PBE0-D3(BJ) on r2SCAN+rVV10 geometries gives the reaction Si-CH3 + H2S → Si-SH + CH4 of one molecule with one Si-CH3 bond in organosilicate glass (SiCOH) with two methyl groups to three Si (modelled as Si27C18O45H54) (at one 1.84 Å bond picked as typical, with the attacked Si bonded to 3 O and 1 C, and the leaving C to 3 H and 1 Si at angles of 111°, 111° and 111° to the bond) (remark: the same calculation in r2SCAN+rVV10 missed its lab check on reaction energies; the glass is a bond-switching model) a reaction energy (from the free gas and the empty glass, with the by-product removed to the gas, negative if favourable) of -0.67 eV.
HSE06 predicts that a Si dangling bond (backed by three C) with added F near the interface of nitrided SiO2 on the polar faces of 4H-SiC (0.7 Å into the 4H-SiC from interface 1, the Si face, (0001), of 4H-SiC against nitrided SiO2) (remark: one site in one model) has a net spin moment (charge state 0) of 0.00 μB, a length of the F atom's shortest bond, to Si (charge state 0) of 1.597 Å and an intrinsic atomic orbital (IAO) charge of the F atom (charge state 0) of -0.53 e.